We ran r2SCAN+rVV10 on Au(110) on BAs(110) and found that its smallest cross-interface atomic separation is 2.17 Å and its interfacial dipole energy is -0.00634 eV.
When the ZrC(100)/1L-PbI2 contact is calculated with r2SCAN+rVV10 with HSE06 band edges (remark: this method failed a lab check: a barrier's change between two contacts, against spectra), the ΦBp is 2.92 eV.